Calculated properties

According to DFT (r2SCAN), tetragonal Li2RaGeSe4 [I-42m] ([100] axis strained by -2.4%, remaining dimensions unchanged) has a hole mass (harmonic mean over directions) of 0.868 m_e, an energy relative to the unstrained cell of 3.136 meV/atom and a uniaxial stress, positive in tension of -1.586 GPa.
According to hybrid DFT (HSE06), triclinic C4H12F4O2S2Sn2 [P-1] (at 4.5 GPa) has a calculated band gap of 4.91 eV.
According to hybrid DFT (HSE06), orthorhombic Ba4GeTeIBr [Imma] (Imma-ordered, unlike-pair fraction 50%) has a volume of 43.2 Å³/atom.
According to r2SCAN-L, orthorhombic Re3Fe3Ga2 [Pmmm] (remark: doubtful: it includes the strain energy of another functional's geometry) has an energy of formation of 0.12 eV/atom.